{"formula": "DyKTe2", "sg": "R-3m", "xc": "r2SCAN+rVV10", "remark": "4f moments left out", "total magnetic moment per atom [Bohr magnetons per atom]": 0.00}
{"formula": "Mg4V6N12Te", "sg": "I-43m", "xc": "DFT-r2SCAN", "total magnetic moment per atom [Bohr magnetons per atom]": 0.00}